## monoclinic ZnN$_{6}$ (No. 5), pressurized to 4 GPa
r2SCAN results
optical absorption threshold at 10 per micron: 3.948 eV
R(589 nm): 14.01 %
RI at 589 nm: 2.196
absorption index k at 589 nm: 0.000
RI at 193 nm: 1.532
absorption index k at 193 nm: 2.510

## tetragonal Sr$_{2}$Ca$_{2}$AsBiO (No. 107), under biaxial strain of +3% in the (110) plane
PBEsol results
optical absorption threshold at 10 per micron: 1.801 eV
R(589 nm): 35.99 %
RI at 589 nm: 3.770
RI at 193 nm: 1.077
absorption index k at 193 nm: 1.728

## Ag2HgSiS2Te2 (Aem2)
r2SCAN results
optical absorption threshold at 10 per micron: 1.975 eV
R(589 nm): 32.53 %
RI at 589 nm: 3.510
absorption index k at 589 nm: 0.684
RI at 193 nm: 1.820
absorption index k at 193 nm: 1.717

## monoclinic strontium aluminate, under biaxial strain of -1% in the (010) plane
revM11 results
optical absorption threshold at 10 per micron: 12.47 eV
R(589 nm): 3.568 %
RI at 589 nm: 1.466
absorption index k at 589 nm: 0.000
RI at 193 nm: 1.512
absorption index k at 193 nm: 0.000
lab value: unstrained SrAl2O4 (P21): refractive index 1.649 (at 589 nm, least principal value)

## rhombohedral SiNH$_{6}$F (No. 160)
r2SCAN+D3(BJ) results
optical absorption threshold at 10 per micron: 7.109 eV
R(589 nm): 4.846 %
RI at 589 nm: 1.565
absorption index k at 589 nm: 0.000
RI at 193 nm: 1.884
absorption index k at 193 nm: 0.028

## orthorhombic CaAgSb (No. 62)
r2SCAN results
optical absorption threshold at 10 per micron: 1.604 eV
R(589 nm): 45.27 %
RI at 589 nm: 4.588
absorption index k at 589 nm: 1.520
RI at 193 nm: 1.340
absorption index k at 193 nm: 1.653

## tetragonal Ba$_{3}$Lu$_{2}$Se$_{6}$ (No. 139)
r2SCAN results
optical absorption threshold at 10 per micron: 3.094 eV
R(589 nm): 20.22 %
RI at 589 nm: 2.634
absorption index k at 589 nm: 0.017
RI at 193 nm: 1.949
absorption index k at 193 nm: 1.545

## rhombohedral ordered MgZr$_{0.5}$Ti$_{0.5}$O$_{3}$ (No. 146), +3% (11$\bar{2}$0) biaxial strain, out-of-plane dimension fixed
HSE06 results
optical absorption threshold at 10 per micron: 5.336 eV
R(589 nm): 11.64 %
RI at 589 nm: 2.036
absorption index k at 589 nm: 0.000
RI at 193 nm: 2.190
absorption index k at 193 nm: 0.733

## tetragonal SbGaO$_{2}$Se (No. 99)
r2SCAN0 results
optical absorption threshold at 10 per micron: 3.855 eV
R(589 nm): 20.80 %
RI at 589 nm: 2.677
absorption index k at 589 nm: 0.000
RI at 193 nm: 2.583
absorption index k at 193 nm: 1.772

## tetragonal Y$_{5}$AgSe$_{8}$ (No. 82), [001]–[100] shear strain: +3.38%
HSE12s results
optical absorption threshold at 10 per micron: 2.977 eV
R(589 nm): 26.78 %
RI at 589 nm: 3.145
absorption index k at 589 nm: 0.000
RI at 193 nm: 1.956
absorption index k at 193 nm: 1.997

## monoclinic RuAg$_{2}$O$_{2}$F$_{4}$ (No. 12)
HSE06 results
optical absorption threshold at 10 per micron: 2.049 eV
R(589 nm): 34.41 %
RI at 589 nm: 3.662
absorption index k at 589 nm: 0.776
RI at 193 nm: 1.727
absorption index k at 193 nm: 0.461

## tetragonal LiLuCl$_{4}$ (No. 88)
r2SCAN results
optical absorption threshold at 10 per micron: 5.660 eV
R(589 nm): 9.954 %
RI at 589 nm: 1.922
absorption index k at 589 nm: 0.000
RI at 193 nm: 2.638
absorption index k at 193 nm: 0.434